K2La2IrO7 (space group R-3c) | r2SCAN | electron occupation of the 5d subshell per iridium atom 6.0 | occupied Ir 5d band centre relative to the VBM -4.89 eV | electron occupation of the 2p subshell per oxygen atom 4.8 | occupied O 2p band centre relative to the VBM -2.20 eV
La2Cu2Ga (space group Cmmm) | r2SCAN | real permittivity ε′ at 633 nm -4.1 | imaginary part of the relative permittivity at 633 nm 19